Task: estimate the PET-OMat-S (machine-learned potential) result for AlGa2B2N5 (space group R3m).
Answer: C44 109.2 GPa, polycrystalline Poisson's ratio ν (Hill average) 0.300, Vickers hardness H_V from an empirical formula 15.22 GPa, polycrystalline longitudinal sound velocity 8.694 km/s, polycrystalline transverse sound velocity 4.645 km/s and elastic Debye temperature θ_D 738.0 K

Q: What does PET-OMat-S+D3(BJ) (machine-learned potential) give for Au3LiNa2C6 (space group R32)?
A: The C44 is 1.77 GPa, the highest Γ-point phonon frequency of the simulation cell is 2006 cm-1 and the polycrystalline Poisson's ratio ν (Hill average) is 0.291.

Q: What does PET-OMAD-S (machine-learned potential) give for PtCuMo (space group I4mm)?
A: The C44 is 133.6 GPa, the polycrystalline Poisson's ratio ν (Hill average) is 0.310, the polycrystalline longitudinal sound velocity is 4.974 km/s, the polycrystalline transverse sound velocity is 2.608 km/s and the elastic Debye temperature θ_D is 361.7 K.

Q: What does PET-OMat-S (machine-learned potential) give for CaIrGa3 (space group I4mm)?
A: The C44 is 18.74 GPa, the polycrystalline Poisson's ratio ν (Hill average) is 0.385, the polycrystalline longitudinal sound velocity is 3.370 km/s, the polycrystalline transverse sound velocity is 1.460 km/s and the elastic Debye temperature θ_D is 180.8 K.

Task: estimate the SevenNet-l3i5 (machine-learned potential) result for Hf2CB (space group I41/amd).
Answer: C44 93.75 GPa, polycrystalline Poisson's ratio ν (Hill average) 0.242, polycrystalline longitudinal sound velocity 5.751 km/s, polycrystalline transverse sound velocity 3.353 km/s and elastic Debye temperature θ_D 468.1 K

Q: What does PET-OMat-S (machine-learned potential) give for GaIr3YGd (space group R3m)?
A: The C44 is 37.18 GPa, the polycrystalline Poisson's ratio ν (Hill average) is 0.338, the polycrystalline longitudinal sound velocity is 4.170 km/s, the polycrystalline transverse sound velocity is 2.064 km/s and the elastic Debye temperature θ_D is 262.1 K.

Q: What does SevenNet-l3i5 (machine-learned potential) give for NdCsO2 (space group R-3m)?
A: The C44 is 20.35 GPa, the polycrystalline Poisson's ratio ν (Hill average) is 0.286, the polycrystalline longitudinal sound velocity is 4.362 km/s, the polycrystalline transverse sound velocity is 2.388 km/s and the elastic Debye temperature θ_D is 288.6 K.

Task: estimate the PET-OMAD-S (machine-learned potential) result for TlPbRbBr6 (space group P312).
Answer: C44 5.88 GPa, polycrystalline Poisson's ratio ν (Hill average) 0.351, polycrystalline longitudinal sound velocity 1.909 km/s, polycrystalline transverse sound velocity 0.916 km/s and elastic Debye temperature θ_D 90.27 K

Q: What does PET-OMAD-S (machine-learned potential) give for Nb5VSn2 (space group P-4m2) (remark: doubtful: the cell is unstable against strain in DFT)?
A: The C44 is 42.24 GPa, the polycrystalline Poisson's ratio ν (Hill average) is 0.360, the polycrystalline longitudinal sound velocity is 4.954 km/s, the polycrystalline transverse sound velocity is 2.315 km/s and the elastic Debye temperature θ_D is 297.9 K.

Q: What does PBEsol give for BeZn3S4 (space group P-43m)?
A: The C44 is 54.31 GPa, the polycrystalline Poisson's ratio ν (Hill average) is 0.291, the polycrystalline longitudinal sound velocity is 5.953 km/s, the polycrystalline transverse sound velocity is 3.233 km/s and the elastic Debye temperature θ_D is 410.7 K.

Q: What does PET-OMat-S (machine-learned potential) give for YSr2S3 (space group P-3m1)?
A: The C44 is 50.91 GPa, the polycrystalline Poisson's ratio ν (Hill average) is 0.236, the polycrystalline longitudinal sound velocity is 5.320 km/s, the polycrystalline transverse sound velocity is 3.128 km/s and the elastic Debye temperature θ_D is 352.7 K.

Task: estimate the MACE-MPA-0 (machine-learned potential) result for RuCoSrGe2 (space group I-4m2).
Answer: C44 47.90 GPa, polycrystalline Poisson's ratio ν (Hill average) 0.255, polycrystalline longitudinal sound velocity 4.460 km/s, polycrystalline transverse sound velocity 2.558 km/s and elastic Debye temperature θ_D 317.2 K